H-covered Si(110) with one adatom bound to each topmost Si, etch step (*Si)(*SiH)2SiCl + HCl(g) → (*Si)(*SiH)SiCl2 + *SiH2 (HCl breaking the Si-Si chain bond), 1.25 nm² cell by HSE06-D3(BJ)//r2SCAN+rVV10 (remark: its k-points omit Γ, so the gap may be too wide) => calculated initial thin-slab band gap including surface states 2.51 eV, E_HOMO (slab, before reaction, vs. vacuum) -5.71 eV, slab LUMO energy vs. vacuum before the reaction step -3.20 eV, calculated band gap of the thin slab at the transition state, including surface states 2.40 eV, calculated gap between the highest occupied and lowest unoccupied levels of the thin slab with adsorbed products, including surface states 2.47 eV